At the r²SCAN level, NiSi (space group C2/m) shows a shortest interatomic distance d_min of 2.279 Å.

At the HSE06 level, thortveitite-type Sc2Ge2O7 (space group C2/m) shows a shortest interatomic distance d_min of 1.721 Å.

According to r²SCAN, Pd3Mg2As2 (space group C2/m) has a shortest interatomic distance d_min of 2.475 Å.

At the HSE06 level, HgBa2PSb (space group P21/m) shows a shortest interatomic distance d_min of 2.478 Å.

At the r²SCAN level, La6NO5 (space group C2/m) shows a shortest interatomic distance d_min of 2.562 Å.

According to r²SCAN, Ta5Mo (space group C2/m) has a shortest interatomic distance d_min of 2.763 Å.

According to r²SCAN, Ag3PtMg2O6 (space group C2/m) has a shortest interatomic distance d_min of 2.002 Å.

At the HSE06 level, GaZnCuSe3 (space group Cm) shows a shortest interatomic distance d_min of 2.376 Å.

According to r²SCAN, Zn6Pd5 (space group C2/m) has a shortest interatomic distance d_min of 2.566 Å.

According to HSE06, Zn3Se2Te (space group Cc) has a shortest interatomic distance d_min of 2.468 Å.

At the r²SCAN level, SnPb4S2Se3 (space group Cm) shows a shortest interatomic distance d_min of 2.944 Å.

According to r²SCAN, CdNa6Ge2 (space group C2/m) has a shortest interatomic distance d_min of 2.573 Å.

At the r²SCAN level, ordered InP0.6As0.4 (space group C2) shows a shortest interatomic distance d_min of 2.561 Å.

According to PBEsol, NbWGe4 (space group C2/m) has a shortest interatomic distance d_min of 2.706 Å.

At the PBEsol level, the Fe4NbHf5 (101) surface (space group P4/mmm) (9.2 Å film) (remark: doubtful: the cells may be in different spin or electronic states, so their differences needn't come from the stated change) shows a shortest interatomic distance d_min of 2.494 Å.

According to r²SCAN, AgPt4 (space group C2/m) has a shortest interatomic distance d_min of 2.759 Å.